With the study of adsorption in HSE06+D4 (starting from r²SCAN's structures), we obtain for the BiCuBr$_{4}$ (001) surface (P-1) an E$_{ads}$ of CO (HSE06+D4) of -0.54 eV.

Calculations on the Cs$_{7}$Ca$_{2}$H$_{11}$ (10-1) surface (C2/m) with r²SCAN+rVV10 yield an E$_{surf}$ of 0.20 J/m2.

With HSE06, we obtain for CaCo$_{2}$O$_{4}$ (P2/m) a computed bandgap energy of 3.89 eV.

Calculations on the zinc tin antimonide (110) surface (I-42d) with RPBE (remark: on (110), C next to Sn, O to Sb and Zn) yield a CO$_{2}$ dissociation TS energy (RPBE) of 1.82 eV.

With r²SCAN, we obtain for V$_{4}$RuAu$_{2}$ (I4/mmm) an incompressibility of 185 GPa.

With r²SCAN+U, we obtain for IrVO4 (P21) a mean atomic volume of 10.2 Å3/atom.

Calculations on CsLi$_{2}$Bi (Pmmn) with r²SCAN+rVV10 yield a mass per unit volume of 4.48 g/cm^3, a signed distance to the hull of all other phases (positive above) of -22 meV/atom and an atomisation energy per atom of 2.26 eV/atom.

Calculations on the (310) surface of Ni3IrN (Pm-3m) with r²SCAN yield a workfunction of 4.95 eV.

With r²SCAN, we obtain for CaHfN$_{2}$ (Fd-3m) a mass per unit volume of 7.90 g/cm^3, a signed distance to the hull of all other phases (positive above) of 16 meV/atom and an atomisation energy per atom of 6.31 eV/atom.

With r²SCAN+rVV10, we obtain for the hafnium diantimonide (111) surface (P4/nmm) an E$_{surf}$ of 0.78 J/m2.

With an optimally tuned hybrid (PBE-based, with a spin-orbit correction), we obtain for selenium dioxide (Pmc2$_{1}$) a computed direct–fundamental bandgap difference (optimally tuned hybrid functional) of 0.31 eV.

Calculations on lithium teflate (P-1) with r²SCAN yield a mass per unit volume of 3.55 g/cm^3, a signed distance to the hull of all other phases (positive above) of 22 meV/atom and an atomisation energy per atom of 3.59 eV/atom.

Calculations on BeCN2 (P21/c) with r²SCAN yield a shear modulus of elasticity of 115 GPa and a Young's modulus E of 288 GPa.

Calculations on BiZnO$_{3}$ (R3) with DD-r²SCANH with spin-orbit coupling yield an offset of the lowest direct gap above the band gap computed with DD-r²SCANH of 0.75 eV.

Calculations on Li$_{4}$HfZrO$_{6}$ (C2) with HSE06 yield a mean atomic volume of 10.1 Å3/atom.

Calculations on Ga2ZrSe2S2 (P3m1) with HSE06 yield a total magnetic moment per atom of 0.00 μ_B/atom.